trigonal Al2BPAs2 (P3m1, trigonal), (11-20) surface, d_slab = 7.5 Å by LDA => VBM depth below vacuum 5.38 eV
Sc8SiAs3Te4 (R-3m), neutral As vacancy, 32-atom cell by r2SCAN+SOC => density of states within about 0.4 eV of the Fermi energy 0.451 states/eV per atom